First-principles data

OH-terminated α-cristobalite SiO$_{2}$(101) with 4.9 single Si-OH groups per nm², band of the O-H stretch of hydrogen-bonded OH bonded to Si (one mode per cell) at the reacting site after the step O-SiMe3* + MgCp2 → O-Mg(C5H5)* + Si(C5H5)Me3 (earlier: SiMe3(NMe2) binds at O-H and loses NMe2 as HNMe2), cell area 1.6 nm² by PBEsol (remark: such values missed their lab check in r2SCAN+rVV10; the product may have lower forms) → harmonic vibrational frequency 3259 cm-1